First-principles data

| Crystal | Space group | Functional | Result |
|---|---|---|---|
| CrPt5As | P4/mmm | r2SCAN | net moment 0.5 μB/atom |
| GaLa2Te | P4/mmm, no. 123 | PBEsol | lowest optical phonon at the zone centre (negative if imaginary) 56.53 cm⁻¹ |